DFT results

1. interstitial In in amorphous WN, relaxation started from the biggest holes in the network, averaged over sites: r²SCAN (remark: this method missed its lab check; a learned potential made the glass; the glass settled further at some sites; other atoms move most in some hops; single hops understate the barrier to diffusion) barrier of the easiest single hop 2.15 eV, solution energy at the easiest hop's saddle (against bulk In) 4.06 eV
2. pristine (110) facet of rutile-type TiO₂, surface Ti atom (bonded to 5 O, and to O of the adsorbate; 1.2 Å below the adsorbate-free surface's top heavy atom) beside the adsorbed product of the step MoO2Cl2 → MoO2Cl* + Cl*, adsorbate coverage of 0.87 per nm²: r²SCAN ΔSCF on r²SCAN+rVV10 geometries (remark: its lab check passed, but had no case like this; the product may have lower forms; less sure for a transition metal in a compound) core-level Ti 2p3/2 binding-energy shift (relative to the substrate's own line) 0.25 eV, initial-state part of the Ti 2p3/2 shift (relative to the substrate's own line) 0.26 eV, final-state (screening) part of the Ti 2p3/2 shift (relative to the substrate's own line) -0.01 eV
3. gaseous AlMe2(NHiPr): PBE0-D3(BJ) Al-C distance (centre to ligand) 1.956 Å, Al-N distance (centre to ligand) 1.775 Å, intrinsic atomic orbital charge on the central Al 1.15 e, Bader charge on the central Al 2.33 e
4. aqueous conversion of [Cu(C2H3O2)(H2O)5]⁺ (octahedral, doublet, ligand bound by 1 carboxyl O) to [Cu(C2H3O2)(H2O)4]⁺ (square pyramidal, doublet, ligand bound by 1 carboxyl O), balanced by liquid water; ligand, in any protonation state: acetate: ωB97M-V/SMD//B3LYP-D4 with no outer waters (remark: not checked against measurements) standard Gibbs energy change at 25 °C 0.3 kJ/mol
5. a-InGaO (In:Ga = 1:2), In atom (neighbours O at 2.19, 2.21, 2.23, 2.28 and 2.30 Å; H at 1.87 Å; nearest metal Ga at 3.14 Å; 1.87 Å from the defect) at interstitial H (charge -1; as H on metal; nearest metals In at 1.9 Å, In at 1.9 Å, Ga at 2.7 Å, Ga at 2.8 Å and Ga at 3.3 Å): r²SCAN (remark: such values missed their lab check, which had only other elements; a learned potential made the glass; usually not the lowest form at this charge; the sign means little, as η is near 1) quadrupole coupling C_Q of ¹¹⁵In 205 MHz, field-gradient asymmetry η 0.95
6. gaseous Ge(OEt)3, name: triethoxogermanium: binary-encounter-Bethe (BEB) theory on Hartree-Fock orbitals with an ωB97M-V threshold (remark: not checked against measurements) total electron-impact ionization cross section at 70 eV 22.7 Å², total electron-impact ionization cross section at 100 eV 22.6 Å², total electron-impact ionization cross section at 200 eV 18.5 Å², total electron-impact ionization cross section at 500 eV 11.0 Å², total electron-impact ionization cross section at 1000 eV 6.74 Å²
7. hydrogen transfer from adsorbed CHCHCHCHC to the Si-terminated (101̄1) surface of hexagonal MoSi₂ to form adsorbed CCHCHCHC: optB88-vdW//rev-vdW-DF2 (remark: the same calculation in rev-vdW-DF2 missed its lab check) activation barrier from the adsorbed reactant 1.90 eV
8. Langmuir–Hinshelwood step cyclo[C(CHC)CH(O)CCHCHCH](a) + O(a) → cyclo[C(CHC)CCHCHCCH(O)](a) + OH(a) over Ru(101̄5): harmonic transition-state theory on r²SCAN+rVV10//rev-vdW-DF2 (remark: the same calculation in rev-vdW-DF2 missed its lab check on barriers) log10 of the forward rate constant in s⁻¹ (200 °C, per site at unit coverages) -5.3, log10 of the forward rate constant in s⁻¹ (300 °C, per site at unit coverages) -2.1, log10 of the forward rate constant in s⁻¹ (400 °C, per site at unit coverages) 0.1, log10 of the backward rate constant in s⁻¹ (300 °C, per site at unit coverages) 1.7
9. O-site N dopant in amorphous InGaZnO (In/Ga/Zn = 2/1/1), on a threefold O site with In neighbors at 2.02, 2.06 and 2.12 Å in the pristine host, Fermi energy at the conduction band edge, with respect to ½N₂ and ½O₂: r²SCAN (remark: a learned potential made the glass; not checked against measurements, and a related check on crystals missed; a single hole may be bound too weakly; one site in one model) formation energy (charge 0) 4.84 eV
10. model 2 of the amorphous SiO₂/amorphous InGaZnO₄ heterostructure, O atom (bonded to 1 Ga at 1.89 Å, 1 Zn at 2.19 Å and 2 In at 2.22 to 2.25 Å; 6.9 Å into the amorphous InGaZnO4 from the interface) in a stack: PBEsol ΔSCF on HSE06 geometries (remark: atoms' shifts narrowly missed their lab check; one small model of the interface) core-level O 1s binding-energy shift (relative to the mean line inside the amorphous InGaZnO4) -0.16 eV, initial-state part of the O 1s shift (relative to the mean line inside the amorphous InGaZnO4) 0.00 eV, final-state (screening) part of the O 1s shift (relative to the mean line inside the amorphous InGaZnO4) -0.16 eV
11. Si (elemental silicon) (space group Fd3̄m, cubic), substitutional S on the Si site at the (111) extrinsic stacking fault, defect charge of 0: r²SCAN (VASP) (remark: not checked against measurements) segregation energy (on the site nearest the fault plane, negative if bound) -0.089 eV, segregation energy (on the lowest site near the fault, negative if bound) -0.112 eV, change in the fault energy per 1% of sites (estimated for a dilute random solution) -3.0 mJ/m²
12. Au_4 on O-terminated TiN(111), O filling every site of the next N layer: r²SCAN+rVV10 (remark: an idealized termination; this method missed its lab check; reactions weren't searched for, so a lower one may exist) energy of a form that breaks surface bonds, relative to the lowest intact form -0.54 eV
13. Ta (elemental tantalum) (space group Im3̄m, cubic), free-standing [110] nanowire (d = 0.63 nm), 8 atoms in one repeat length: r²SCAN share of the bulk's bonds lost in the ideal cut (bonds of up to 3.44 Å) 46 %, share of undercoordinated atoms in the ideal cut 100 %
14. the gas-phase abstraction Ru(CH2CHCHCH2)(PhEt) + CH3 → Ru(cyclo[C(CHCH3)CHCHCHCHCH])(CH2CHCHCH2) + CH4, PhEt: ethylbenzene: transition-state theory with Eckart tunneling on PBE0-D3(BJ)//ωB97X-D3(BJ) (remark: not checked against measurements) log10 of the rate constant in cm³ molecule⁻¹ s⁻¹ (100 °C, high-pressure limit) -16.2, log10 of the rate constant in cm³ molecule⁻¹ s⁻¹ (200 °C, high-pressure limit) -15.7, log10 of the rate constant in cm³ molecule⁻¹ s⁻¹ (300 °C, high-pressure limit) -15.2, log10 of the rate constant in cm³ molecule⁻¹ s⁻¹ (400 °C, high-pressure limit) -14.9
15. bare monoclinic ZrO2(-111), 1.33 nm² cell: r²SCAN+rVV10 highest occupied level of the slab (relative to vacuum) -6.88 eV, lowest unoccupied level of the slab (relative to vacuum) -2.71 eV
16. silyl-transfer reaction SiHCl₃ + SiH₂Cl₂ → SiHCl₂SiHCl₂ + HCl in the gas phase: transition-state theory with Eckart tunneling on PBE0-D3(BJ)//ωB97X-D3(BJ) (remark: not checked against measurements) log10 of the rate constant in cm³ molecule⁻¹ s⁻¹ (100 °C, high-pressure limit) -46.9, log10 of the rate constant in cm³ molecule⁻¹ s⁻¹ (200 °C, high-pressure limit) -40.1, log10 of the rate constant in cm³ molecule⁻¹ s⁻¹ (300 °C, high-pressure limit) -35.5, log10 of the rate constant in cm³ molecule⁻¹ s⁻¹ (400 °C, high-pressure limit) -32.3
17. a-InGaZnO₄, O atom (bonded to 3 In and 1 Zn; 3.45 Å from the defect) at an O vacancy holding two H (charge +2; as one H on metal and a hydroxyl; the missing O was bonded to 2 Ga and 1 Zn; nearest metals Ga at 1.8 Å, Ga at 1.9 Å, Zn at 2.5 Å, Zn at 3.9 Å and Ga at 3.9 Å): r²SCAN (remark: not checked against measurements; a learned potential made the glass; without the cell's charged background, about 0.2 eV higher per unit of positive charge; with the core hole its sign may differ) initial-state O 1s binding-energy shift (relative to its element's mean in the defect-free film) 0.45 eV, initial-state O 1s binding-energy shift (relative to the same atom without the defect) 0.15 eV
18. gaseous TiCp2(OH)2: PBE0-D3(BJ) dipole moment 1.36 D, HOMO energy -6.46 eV, calculated HOMO-LUMO gap 5.48 eV, zero-point energy 519.2 kJ/mol, standard entropy at 298 K 448 J/(mol K), harmonic wavenumber of the strongest infrared band 826 cm-1
19. a free-standing (100) film of 6 cation layers cut from polar orthorhombic (Pca21) HfO2, polar axis c, with 2 H2O taken up on each face per 25 Å² cell: r²SCAN on r²SCAN+rVV10 geometries (remark: not checked against measurements) energy relative to the bulk monoclinic (P21/c) phase and free H2O at 0 K 35.4 meV per cation, energy of the crystal that it was cut from relative to the bulk monoclinic (P21/c) phase 61.7 meV per cation
20. 4H-SiC (P63mc) with Sb on 2.78% of the Si sites (1.3×10²¹ cm⁻³), periodic array of neutral dopants, site beside 4 C (quasi-cubic), at the undoped r2SCAN lattice, site symmetry 3m, no spin-orbit coupling: HSE06 on r²SCAN geometries (remark: this method missed its lab check; another form is close in energy, and other methods may prefer it) calculated change in the band gap on doping (between the host-like band edges) -0.084 eV
21. the reaction cyclo[C(CHC)CHCHCHCH]* → CHCHCHCHCCHC* on Ni(111): harmonic transition-state theory on r²SCAN+rVV10//rev-vdW-DF2 (remark: the same calculation in rev-vdW-DF2 missed its lab check on barriers) log10 of the forward rate constant in s⁻¹ (200 °C) 3.5, log10 of the forward rate constant in s⁻¹ (300 °C) 5.2, log10 of the forward rate constant in s⁻¹ (400 °C) 6.4, log10 of the backward rate constant in s⁻¹ (300 °C) 9.6
22. a Ge dangling bond (backed by two Ge and one O) near the interface of Al2O3 on Ge(001), 0.3 Å into the Ge from interface 2, the lower (001) face of Ge against Al2O3, total charge 0, reaction: Ge• + H2 → Ge-H + H: r²SCAN+rVV10 (remark: one path at one site in one model; the released atom ends up bonded, not free; an end point may not be fully relaxed; not checked against measurements) energy of the final state relative to the neutral dangling bond alone and H2 in the gas 0.50 eV, reaction energy from separated reactants to separated products 1.72 eV
23. H-decorated O vacancy near the interface of amorphous Al₂O₃ on amorphous InGaZnO₄, at a depth of 0.4 Å in amorphous Al₂O₃ from interface 2: r²SCAN (remark: one site in one model; includes a wider rearrangement of the stack; an unsure charge correction; a lower structure may be missing; the passivant doesn't stay bonded at the defect; not checked against measurements) passivation reaction energy (negative if exothermic) exchanging atoms with H2 molecules (Fermi level at mid-gap of amorphous InGaZnO4) -2.00 eV
24. gas-phase silylation Cu(Me-amd) + Si2H6 → Cu(SiH3) + SiH3N(C(CH3)(NCH3))(CH3), Me-amd: N,N'-dimethylacetamidinate: PW6B95-D3(BJ) on a saddle from the learned potential OrbMol-v2 (remark: not checked against measurements; DFT didn't confirm this saddle) transition-state electronic energy relative to the separated reactants (singlet path) -68.6 kJ/mol